formula	case	functional	remark	theoretical mean energy of the majority-spin Pb s level in the gap (above the valence band edge) [eV]	theoretical bottom of the majority-spin Pb s level in the gap (above the valence band edge) [eV]	theoretical top of the majority-spin Pb s level in the gap (above the valence band edge) [eV]	filling of the majority-spin Pb s level in the gap [%]	share on Pb of the majority-spin Pb s level in the gap [%]
Pb-substituted GaN (P63mc, Ga-site dopant fraction 6.25%, dopant concentration 2.7×10²¹ cm⁻³)	periodic array of neutral dopants, at the undoped r2SCAN lattice, no spin-orbit coupling	LAK on r2SCAN geometries	not checked against measurements; its carriers are neither clearly free nor bound	2.43	2.23	2.64	93	33